formula & space group & system & method & remark & computed band gap Eg [eV] \\
\hline
YSc2In3S6 & C2/m, No. 12 & - & MN12-SX & - & 1.47 \\
MgTaRuIr & F-43m, No. 216 & - & HSE06 & doubtful & 0.36 \\
InSbS3 & Cmc2_1, No. 36 & at the lattice parameters of InAsS3 & HSE06+D3(BJ) & - & 0.92 \\
Pb2HgS2Se & P-3m1, No. 164 & - & optB88-vdW & - & 0.29 \\